Simulation summary

Within r²SCAN, shandite-type Ni3Sn2S2 (R-3m) is found to have a formation energy of -0.39 eV per atom. Within r²SCAN, Ca3(BO3)P (P6_3/mmc, #194) is found to have a formation energy of -2.60 eV per atom. Within r²SCAN, the Tm-Mn-Sn compound TmMn6Sn6 (P6/mmm, #191) is found to have a formation energy of -0.18 eV per atom. Within r²SCAN, Hf2ZrSi2 (P4/mbm) is found to have a formation energy of -0.85 eV per atom.